Computed values

1. wurtzite CoO(0001) with 5.7 bridging OH per nm² (a model of cobalt's native oxide), tricarbonyl(trimethylenemethane)ruthenium adsorbed on a full inhibitor layer of acetic acid (bound by AcOH + OH* → C2H3O2* + H2O; 5.7 per nm²), less one molecule per cell,, 1.40 nm² cell: r2SCAN+rVV10 minimum interatomic distance between H of the adsorbed molecule and O of the inhibitor layer 2.30 angstrom, height of the precursor's Ru relative to the undisturbed layer's topmost non-H atom 1.7 angstrom, net QTAIM (Bader) charge of the adsorbed species -0.01 e
2. α-cristobalite SiO2(101) with single silanols (one OH per surface Si) at 4.9 per nm², reaction O-H* + SiMe3(NMe2) + NH3 → O-SiMe3* + HNMe2 + NH3 (first ligand exchange), 1.63 nm² surface cell: RPBE//r2SCAN+rVV10 (remark: r2SCAN+rVV10 missed its lab check on barriers; the saddle covers only part of the step) E_a from the adsorbed state 1.05 eV, E_TS relative to separated reactants 0.79 eV, ΔE‡_rev (adsorbed products) 2.00 eV, overall kinetic barrier for reaction and desorption (largest cumulative climb between any state and a later one) 1.16 eV